compound, theory, interfacial energy γ [J/m2]
SiGe(110)/YGe interface, r2SCAN, 0.744
GaP(001)/TaC interface, r2SCAN, 0.962
InAs(001)/PdCoO₂ interface, r2SCAN, -1.66
Na on Ge(111), r2SCAN, -0.198
SiGe(110)/HfSi₂ interface, r2SCAN, 1.32
InAs(110)/ZrC interface, r2SCAN, 0.219
CdTe(110)/Al interface, r2SCAN, 0.811
Ga₂AsP(001)/Hf interface, r2SCAN, -0.979